Simulation summary

Compound & Symmetry & System & Functional & Calculated band gap E$_{g}$ [eV] \\
\hline
TiS$_{2}$ & - & two-dimensional crystal & rSCAN & 0.32 \\
trigonal W$_{4}$SSe$_{7}$ & P3m1, #156 & - & DFT (LDA) & 0.74 \\